hybrid DFT (HSE06) predicts that the (100) surface of Y2IrSi2 (space group P4/mbm) (6.4 Å film) has a theoretical band gap E_g of 0.00 eV.
DFT (r2SCAN) gives TaV2Ge6 (space group C222) a unit-cell edge length a of 4.869 Å, a lattice constant b of 8.377 Å and a lattice parameter c of 6.624 Å.
WC predicts that InAl4P3Sb2 (space group R3m) has an average electron effective mass of 0.37 mₑ.
MS-B86bl gives an Au substitutional on Pd (next to 7 Mg, 6 Pd and 1 Sn) in Mg5Pd6Sn (space group P2/m) (1 out of 12) a density of states within about 0.4 eV of the Fermi energy of 0.369 states/eV per atom.
DFT (PBEsol) gives an Al substitutional on Si (site 1 of 6) in Si3C2Ge (space group P1) (1 out of 12) an energy of substitution of -0.21 eV.
DFT (PBEsol) predicts that Mn substituting for Ta in Ba4Ta2O9 (space group P63/m) (1 in 4) has an energy of substitution of 5.64 eV.
r²SCAN+D3(BJ) predicts that a P substitutional on Se in Sb2Se2Te (space group R-3m) (1 out of 14) has a unit-cell edge length a of 4.092 Å, a lattice parameter c of 29.40 Å, a ⟨d⟩ from the doped site to its 3 NNs of 2.635 Å and a lattice volume change on a per-atom basis of -1.373 %.
hybrid DFT (HSE06) predicts that the (100) facet of Hf2Ga2Al (space group Fdd2) (t_film = 9.3 Å) has a theoretical band gap E_g of 0.00 eV.
DFT (r2SCAN) gives the (010) surface of Ba2Zn2Al (space group C2/m) (9.9 Å film) an average nearest-neighbor distance of 2.817 Å, a slab thickness d between the centres of the outermost atoms of 8.339 Å and a minimum nearest-neighbour distance of 2.395 Å.
DFT (LDA) gives the (11-20) facet of MgPb3S4 (space group R-3m) (t_film = 10.1 Å) (remark: doubtful: it includes the strain energy of another functional's geometry) an E_surf of 0.64 J/m^2.
PET-MAD-S 1.6 (machine-learned potential) gives Sc substituting for Ag in Ag2O3 (space group Fdd2) (1 in 12) an energy of substitution of -9.10 eV.
DFT (PBEsol) gives neutral Cu in an interstitial position in Pb5STe4 (space group C2/m) (30-atom cell, chemical potentials of the pure elements) an E_form of 0.98 eV.
hybrid DFT (HSE06) predicts that Sc6ZnCd4Si (space group Amm2) has a density of states within about 0.4 eV of the Fermi energy of 0.531 states/eV per atom and a mixing energy relative to Sc6Zn5Si and Sc6Cd5Si in the Cmmm structure of 16.88 meV per atom.
HSE06+D3(BJ) gives a Zr substitutional on Ti (3-fold site) in Ti2Mo2S7Te (space group P3m1) (1 out of 8) (remark: doubtful: it includes the strain energy of another functional's geometry) an energy of substitution of -0.12 eV.
PET-OMAD-S (machine-learned potential) gives the (100) surface of Pb2AuI7 (space group P-1) (17.3 Å film) an E_surf of 0.11 J/m^2.
DFT (PBEsol) predicts that a Ta substitutional on Ti in tetragonal zinc orthotitanate (1 out of 4) has a M_tot per cell of 0.926 μ_B and a highest spin magnetic moment among all atomic sites of 0.261 μ_B.
TPSSh predicts that β-molybdenum disilicide (space group P6222) has a theoretical largest gap near E_F of 0.529 eV and a theoretical E_LUMO − E_HOMO of 0.529 eV.
r²SCAN+D3(BJ) gives a two-dimensional (2D) nanosheet of RuInI6 (space group C2) (1 monolayer) a WF of 5.71 eV.
hybrid DFT (HSE06) gives Ti4Ru5Al (space group P4/mmm) an elastic constant C33 of 466.1 GPa, an elastic constant C44 of 100.0 GPa and a VRH Poisson's ratio of 0.275.
Measurements on VPt3 (phase not stated) find an ordered moment of 1 μB (for V, 1.7 K, atomically ordered). DFT (r2SCAN) gives Cu3Au-type VPt3 a density of states within about 0.2 eV of the Fermi energy of 0.934 states/eV per atom, a spin polarization around the Fermi energy of 61.44 % and a highest spin magnetic moment among all atomic sites of 1.736 μ_B.
DFT (PBEsol) gives Hf4Ni4Si5Ge3 (space group Cm) a crystallographic density D_x of 9.267 g/cm3, an average nearest-neighbor distance of 2.358 Å, a unit-cell edge length a of 7.225 Å, a lattice constant b of 7.761 Å, a lattice parameter c of 8.547 Å and a β angle of the conventional unit cell of 102.2 degrees.
DFT (LDA) predicts that a Pb substitutional on Al in Sr2PdZnAl6 (space group R-3) (1 out of 24) has a density of states within about 0.4 eV of the Fermi energy of 0.330 states/eV per atom.
DFT (r2SCAN) gives the (11-20) surface of Nb3V4Sn2 (space group P-3m1) (6.7 Å film) a WF of 4.35 eV.
DFT (PBEsol) gives Pd5AuIn6 (space group P2/m) a frequency of the lowest Γ-point optical mode (negative values denote imaginary frequencies) of 23.67 cm-1.
hybrid DFT (HSE06) gives the (010) facet of In3BAs2Sb2 (space group Cm) (t_film = 10.5 Å) a theoretical direct gap E_g,dir of 1.211 eV.
r²SCAN+D3(BJ)+SOC predicts that SrMgPt2Sn (space group I-4m2) has an average volume per atom of 21.8 A^3/atom.
DFT (LDA) gives an Al substitutional on Ga in La2Ni3Ga2 (space group P21/m) (1 out of 8) (remark: doubtful: it includes the strain energy of another functional's geometry) an energy of substitution of 0.09 eV.
DFT (PBEsol) gives LaPt2Ga (space group P63/mmc) a density of states within about 0.2 eV of the Fermi energy of 0.446 states/eV per atom, a Hill-averaged shear modulus G_H of 38.80 GPa, an E_VRH of 104.4 GPa, an elastic constant C11 of 195.9 GPa, an elastic constant C12 of 113.5 GPa and an elastic constant C13 of 76.74 GPa.
GAM predicts that the (110) facet of K2NaCrH6 (space group Fm-3m) (t_film = 5.7 Å) (remark: doubtful: it includes the strain energy of another functional's geometry) has an E_surf of 0.43 J/m^2.
optB88-vdW predicts that the (100) facet of SrRh2Ga2 (space group P4/nmm) (t_film = 6.5 Å) has a theoretical band gap E_g of 0.00 eV.
DFT (LDA) predicts that a Sb substitutional on Se (site 4 of 6) in ZrSn4S4Se6 (space group P3m1) (1 out of 18) (remark: doubtful: it includes the strain energy of another functional's geometry) has an energy of substitution of 1.54 eV.
MACE-MPA-0+D3(BJ) (machine-learned potential) gives InAlS3 (space group C2/m) an average volume per atom of 22.6 A^3/atom.